Simulation summary

compound & space group & system & method & remark & WF [eV] & lab value \\
\hline
delta-Al$_{3}$Ni$_{2}$ & - & (10$\bar{1}$0) surface plane, thickness t = 3.5 Å & DFT-PBE & - & 4.41 & - \\
IrPt$_{4}$ & I4/m, no. 87 & (001) surface plane, thickness t = 7.9 Å & DFT (LDA) & - & 5.92 & - \\
B19 WIr & Pmma, no. 51 & (100) surface plane, thickness t = 11.1 Å & DFT-r2SCAN & - & 5.08 & - \\
C & - & sheet, under +1.5% of biaxial strain in its plane & DFT-PBEsol & doubtful & 4.44 & - \\
BiSbTe$_{3}$ & - & neutral bismuth on the tellurium site ($\mathrm{Bi_{Te}}$) (next to 3 Bi and 3 Sb) in a sheet, 20-atom simulation cell & SCAN & - & 5.17 & - \\
ThGe$_{2}$ & I4$_{1}$/amd, no. 141 & (110) surface plane, thickness t = 4.3 Å & DFT-r2SCAN & - & 3.63 & - \\
GeC & R$\bar{3}$m, no. 166 & (11$\bar{2}$0) surface plane, thickness t = 6.5 Å & DFT-r2SCAN & - & 4.77 & - \\
Li6AgZn & R-3m & (10-10) surface, 6.5 Å film & DFT-PBE & - & 2.31 & - \\
RhCo & R$\bar{3}$m, no. 166 & (11$\bar{2}$0) surface plane, thickness t = 3.9 Å & DFT-PBEsol & - & 4.41 & - \\
LuNi$_{4}$P$_{2}$ & P4$_{2}$/mnm, no. 136 & (001) surface plane, thickness t = 5.3 Å & DFT-PBE & - & 4.11 & - \\
RuO$_{2}$ & - & (100) surface slab, around 11 Å in thickness & DFT-PBEsol & - & 5.69 & - \\
NiSi$_{2}$ & - & (111) surface slab, ~9 Å thick, outermost Si replaced by Cu & DFT-PBE & - & 4.21 & - \\
TiCu & - & (001) surface slab, ~12 Å thick, outermost Ti replaced by W & DFT-PBE & - & 4.96 & - \\
HfN & P6$_{3}$/mmc, no. 194 & (10$\bar{1}$0) surface plane, thickness t = 5.5 Å & DFT-PBE & - & 3.83 & HfN (Fm-3m): work function = 3.7 eV \\
bcc W & - & (111) surface plane, thickness t = 7.4 Å & RPBE & - & 4.12 & work function = 4.47 eV (bcc, single crystal, (111) face, field emission retarding potential) \\
full-Heusler VCo$_{2}$Sn & - & (110) surface plane, thickness t = 4.2 Å & DFT (LDA) & - & 4.88 & - \\
TiSi2 & - & (001) film, about 7 Å thick, with Al for the outermost Si & DFT-PBEsol & - & 4.49 & - \\
Mo2S2SeTe & - & As substituting for Se in a sheet, 25% As & DFT (LDA) & doubtful & 5.16 & - \\
HfZrVN$_{3}$ & P3m1, no. 156 & (11$\bar{2}$0) surface plane, thickness t = 7.9 Å & DFT-r2SCAN & doubtful & 3.38 & - \\
CrB-type CaSi & - & (001) surface plane, thickness t = 9.7 Å & PBE+D3(BJ) & - & 3.32 & - \\
L11 PtCu & R-3m & (10-10) surface, 5.5 Å film & DFT-r2SCAN & - & 5.10 & - \\
Co & - & (0001) film, about 12 Å thick, with Ru for the outermost Co & DFT-PBE & - & 5.06 & - \\
AuGaS$_{2}$ & R3m, no. 160 & free-standing 2D crystal, 4L & revPBE+D3(BJ) & doubtful & 4.18 & - \\
MoPt2-type VPt2 & Immm & (001) surface, 16.8 Å film & DFT-r2SCAN & - & 5.25 & - \\
WMo$_{3}$ & R$\bar{3}$m, no. 166 & (0001) surface plane, thickness t = 4.5 Å & rSCAN & - & 4.01 & - \\
PtNiAl$_{3}$ & P3m1, no. 156 & (11$\bar{2}$0) surface plane, thickness t = 6.2 Å & r²SCAN+rVV10 & - & 4.76 & - \\
ZrTaS$_{2}$Se$_{2}$ & Pm, no. 6 & free-standing 2D crystal, 2L & r²SCAN+D3(BJ) & doubtful & 5.19 & - \\
L21 LuCu$_{2}$In & - & (110) surface plane, thickness t = 4.6 Å & DFT-PBE & - & 3.72 & - \\
PbS & - & (001) surface slab, ~15 Å thick, outermost Pb replaced by Cd & DFT-PBE & - & 4.80 & - \\
LiPdGa$_{2}$ & Fm$\bar{3}$m, no. 225 & (110) surface plane, thickness t = 6.6 Å & rev-vdW-DF2 & - & 4.29 & - \\
Ba$_{3}$Al$_{2}$Si$_{2}$ & Immm, no. 71 & (100) surface plane, thickness t = 10.6 Å & DFT-PBEsol & - & 2.99 & - \\
β-Sn & - & (100) surface plane, thickness t = 14.8 Å & DFT-PBE & - & 4.12 & work function = 4.4 eV ((100) face) \\